At the r²SCAN on r²SCAN+rVV10 geometries level, an O atom (in C6H21HfN3O4Ta; bonded to Ta and Hf) of the adsorbed product of the step Ta-O-H* + Hf(NMe2)4 → Ta-O-Hf(NMe2)3* + HNMe2 (earlier: TaCl5 binds at O-H and loses Cl as HCl, then H2O replaces the grafted group's Cl with OH, releasing HCl (four times)) on α-cristobalite SiO2(101) surface with 4.9 single silanol groups per nm² (surface coverage 0.61 nm⁻²) (remark: the product may have lower forms) shows a Q_Bader of O (ground state) of -1.18 e, a net Bader charge of the core-ionized oxygen atom, core-hole charge included of -0.70 e and a gain in QTAIM electron population of the adsorbate due to the core hole (exaggerates the charge transfer) of 0.16.